Calculated properties

TaMnRuGa (F-43m), (110)-oriented surface, film 6.4 angstroms in thickness by LDA (remark: doubtful: it includes the strain energy of another functional's geometry) → surface energy σ 2.65 J m⁻²
Ti2Rh (I4/mmm), (001) surface, 9.7 Å film by r2SCAN-L (remark: doubtful: it includes the strain energy of another functional's geometry) → surface energy σ 2.72 J m⁻²
Ag7Cu3 (P4/mmm), (110)-oriented surface, film 8.1 angstroms in thickness by r²SCAN → surface energy σ 1.15 J m⁻²
AuAg2 (Immm), (100)-oriented surface, film 7.1 angstroms in thickness by r2SCAN+SOC (remark: doubtful: it includes the strain energy of another functional's geometry) → surface energy σ 1.13 J m⁻²
AcZnPO (P4/nmm), (100)-oriented surface, film 18.3 angstroms in thickness by SevenNet-l3i5 (machine-learned potential) → surface energy σ 0.80 J m⁻²
La3AuS6 (P-1), (110)-oriented surface, film 14.2 angstroms in thickness by HSE06 (remark: doubtful: the cells may differ in a second way, such as a distortion that only some of them made, so their differences needn't come from the stated change) → surface energy σ 0.53 J m⁻²
Sc2CS (P63/mmc), (11-20)-oriented surface, film 5.1 angstroms in thickness by r²SCAN → surface energy σ 1.94 J m⁻²
Hf2CoAu (P21/m), (001)-oriented surface, film 12.2 angstroms in thickness by PBEsol → surface energy σ 1.80 J m⁻²
Ru2NiCu5 (P3m1), (11-20)-oriented surface, film 5.1 angstroms in thickness by HISS (remark: doubtful: it includes the strain energy of another functional's geometry) → surface energy σ 2.00 J m⁻²
Sc3Zr (P-6m2), (11-20)-oriented surface, film 9.8 angstroms in thickness by HISS (remark: doubtful: it includes the strain energy of another functional's geometry) → surface energy σ 1.41 J m⁻²
Rb4GaI5 (I4), (100)-oriented surface, film 22.5 angstroms in thickness by PET-OMat-S (machine-learned potential) → surface energy σ 0.08 J m⁻²
IrIn2O6 (Pnnm), (001)-oriented surface, film 13.1 angstroms in thickness by LDA (remark: doubtful: it includes the strain energy of another functional's geometry) → surface energy σ 1.59 J m⁻²
Mg2GeO4 (Pbam), (010) surface, 4.5 Å film by r²SCAN (remark: doubtful: the reference from which the result counts may be unsound) → surface energy σ 1.62 J m⁻²
Ti2TaMn3 (P4/mmm), (101) surface, 11.3 Å film by AM05 (remark: doubtful: it includes the strain energy of another functional's geometry) → surface energy σ 3.42 J m⁻²
Hf4TiN5 (I4/m), (100)-oriented surface, film 10.6 angstroms in thickness by r²SCAN → surface energy σ 2.12 J m⁻²
Hf6AgSb2 (P-62m), (10-10)-oriented surface, film 6.7 angstroms in thickness by r²SCAN → surface energy σ 1.75 J m⁻²
D03 Ta3W (Fm-3m), (110) surface, 6.9 Å film by r2SCAN+SOC → surface energy σ 2.83 J m⁻²
Na2TiTeO6 (R-3), (11-20)-oriented surface, film 8.1 angstroms in thickness by r²SCAN → surface energy σ 1.19 J m⁻²
BaPt2Sb2 (C2/m), (110) surface, 9.5 Å film by MACE-MPA-0 (machine-learned potential) → surface energy σ 0.56 J m⁻²
Sc5Sb4S (I4/mmm), (110)-oriented surface, film 11.4 angstroms in thickness by HSE06 (remark: doubtful: it includes the strain energy of another functional's geometry) → surface energy σ 0.46 J m⁻²
Mg2CdZnSe4 (P3m1), (11-20) surface, 8.3 Å film by HSE06 → surface energy σ 0.35 J m⁻²
Hf2MoRu (P4/mmm), (110)-oriented surface, film 9.1 angstroms in thickness by PET-OMat-S (machine-learned potential) → surface energy σ 2.07 J m⁻²
BaMnP (P4/nmm), (100)-oriented surface, film 7.5 angstroms in thickness by PBEsol → surface energy σ 1.04 J m⁻²
YIrSn (Pnma), (001)-oriented surface, film 15.9 angstroms in thickness by PBEsol → surface energy σ 1.51 J m⁻²